DFT results

Crystal	Space group	Case	Functional	Remark	Result
CsO6Ta3 (0001) surface	R-3	-	r2SCAN+rVV10	may be polar	surface energy 0.74 J/m2
Cd2OS (102) surface	I-42d	-	r²SCAN	-	surface energy 0.60 J/m2
Ag6Be3Sn2MoTe11Cl	Cm	-	r2SCAN+rVV10	-	volume 29.2 Å³/atom
As4Hf2O13	P21	gap: G0W0	G0W0@r2SCAN	-	theoretical least direct gap by G0W0, before the exciton 5.71 eV